{"formula": "bare (001) surface of C54-TiSi2", "case": "surface Ti atom (bonded to 8 Si, and to C of the adsorbate; 0.1 Å above the adsorbate-free surface's top heavy atom) beside intact adsorbed BMe3, adsorption density 0.64 nm⁻²", "xc": "r2SCAN on r2SCAN+rVV10 geometries", "remark": "the thin slab distorts; the surface is metastable, as it has a lower form; a bond of the surface opens", "initial-state Bader charge of Ti (no core hole) [e]": 1.32, "Bader atomic charge q(Ti) in the core-hole final state, hole charge counted [e]": 0.93}
{"formula": "chlorinated rutile TiO2(110), with 2.6 terminal Cl and 2.6 bridging Cl per nm²", "case": "surface Ti atom (bonded to 5 O, and to O of the adsorbate; 2.5 Å below the adsorbate-free surface's top heavy atom) beside intact adsorbed EtOH, adsorption density 0.87 nm⁻²", "xc": "r2SCAN on r2SCAN+rVV10 geometries", "remark": "less sure, as electrons probably drifted into a level that the hole pulls down", "Bader atomic charge q(Ti) in the core-hole final state, hole charge counted [e]": 2.12}